{"formula": "ordered In₀.₆₂₅Al₀.₃₇₅As₀.₆₂₅Sb₀.₃₇₅", "sg": "R3m", "xc": "LDA", "remark": "doubtful: it includes the strain energy of another functional's geometry", "ΔEf [eV per atom]": -0.19}
{"formula": "MgIr2Se6", "sg": "Cmmm", "xc": "PBEsol", "cell volume per atom [Å3/atom]": 21.4}
{"formula": "CrZn₃", "sg": "I4/mmm", "xc": "PET-OMat-S (machine-learned potential)", "B0 [GPa]": 71}
{"formula": "BiGaIn₆", "sg": "P4/mmm", "case": "(100)-plane biaxial strain: +3%, cell clamped out of plane", "xc": "PBEsol", "remark": "doubtful", "ΔE vs. the undeformed cell [meV per atom]": 12.53}
{"formula": "BaCl₆Ni", "sg": "R-3m", "case": "under 4 GPa", "xc": "r2SCAN", "remark": "doubtful: the gap is so narrow that the bands may be crossed or inverted", "computed Eg [eV]": 0.02}
{"formula": "ordered Cd₀.₄Hg₀.₆S₀.₆Se₀.₄", "sg": "R-3m", "xc": "PBEsol", "ΔEf [eV per atom]": -0.22}
{"formula": "Al₆NbRu₂", "sg": "Fmmm", "xc": "PBEsol+DMFT", "computed Eg [eV]": 0.00}
{"formula": "Na₄O₅Se", "sg": "I4", "case": "fixed Na₄TeO₅ cell", "xc": "DSH", "computed Eg [eV]": 5.94}